| compound | space group | system | method | result | experiment |
|---|---|---|---|---|---|
| FeNi5 | C2/m | - | vdW-DF2 | net spin moment 0.91 μB per atom | - |
| Cr3Ru | Pm-3n | on the lattice of Cr3Co | DFT (LDA) | calculated band gap 0.00 eV | unstrained Cr3Ru (Cr3Si type, Pm-3n): band gap = 0 eV (a metal, no gap) |
| monoclinic Ti4Ge2SnPb | P2/m | - | r2SCAN+SOC | near-Fermi-level density of states (DOS, window half-width ≈ 0.2 eV) 0.564 states/eV per atom | - |
| tetragonal YIr2P2 | P4/nmm | - | DFT (PBEsol) | volume per atom 15.8 Å^3/atom | - |